With GGA-PBEsol, we obtain for the (100) face of TaBiTe$_4$ (Pmn2$_1$) (3.9 Å film) an EA of 3.71 eV.
Calculations on SnPtS4 (P2/m) with GGA-PBEsol yield a directionally averaged hole effective mass (harmonic mean) of 0.467 mₑ.
With PET-MAD-S 1.6 (machine-learned potential), we obtain for ZnGeAsP (I212121) a bulk modulus K of 70 GPa.
With r²SCAN, we obtain for the (0001) surface of α-B (R-3m) (12.5 Å film) an average nearest-neighbor distance ⟨d$_{NN}$⟩ of 1.716 Å, a film thickness t from the outermost nuclear positions of 10.95 Å and a min. internuclear distance of 1.669 Å.
Calculations on $\mathrm{Fe_{V}}$ in trirutile VTa$_2$O$_6$ (1 in 4) with GGA-PBEsol (remark: not the ground state; doubtful: the moment doesn't fit the electron count, so bands are partly filled on this k-mesh) yield a net spin magnetisation per cell of 11.83 μB and a largest on-site spin moment of 3.319 μB.
With PBEsol+D3(BJ), we obtain for $\mathrm{V_{As}}$[0] (site 3 of 3) in Al$_7$P$_4$As$_3$ (R3m) (42-atom cell) (remark: doubtful) a net spin magnetisation per cell of 0.002 μB and a largest on-site spin moment of 0.000 μB.
In the lab, GaP (F-43m) shows a band gap of 2.26 eV (zinc blende, indirect). Calculations on gallium phosphide with MS2 yield a theoretical widest DOS gap near the Fermi level E$_F$ of 1.839 eV and a theoretical energy separation between the highest filled and lowest empty states of 1.839 eV.
Calculations on a sheet of ZrPI (P3m1) (1 layer) with HSE (remark: doubtful) yield an ionisation energy of 7.02 eV.
Calculations on a sheet of Bi4S3Te3 (C2/m) (1 layer) with PBE+D3(BJ) yield an EA of 4.97 eV.
With GGA-PBE, we obtain for $\mathrm{Sc_{Al}}$[0] in AlSc$_3$N$_4$ (I4/mmm) (32-atom cell, from the pure elements) a ΔE$_f$ of -2.18 eV.
With PBE+D3(BJ), we obtain for a free-standing 2D crystal of PtSn$_2$S$_2$Se$_4$ (Cm) (1 layer) an EA of 4.67 eV.
Calculations on the (010) surface of HfO2 (P21212) (7.7 Å film) with DFT-LDA yield an ionisation energy of 4.14 eV.